DFT results

Cl substituting for Co at the coincidence interface of Si-terminated CoSi2(111) with N-terminated WC-type TaN(0001), A = 0.86 nm² per solute, coincidence lattice of 7:12 surface meshes, azimuthal rotation 10.9°, TaN strained by -2.2% and -2.2% by r²SCAN (remark: not checked against measurements; an idealized interface, with no sites tried inside the TaN; a lower structure may exist; the clean interface may be only metastable; the conductor would break within itself first; the fracture surfaces are metastable) -> energy to move a solute from a substitutional site in bulk CoSi2 to the CoSi2 fracture surface (negative if bound) -4.06 eV